Calculated properties

* As6 Cd8 Cs1 Rb1 (No. 10): r²SCAN+D3(BJ) (remark: doubtful: it includes the strain energy of another functional's geometry) formation energy per atom -0.33 eV/atom
* C1 Hf1 Zr1 (No. 31): LDA formation energy per atom -0.64 eV/atom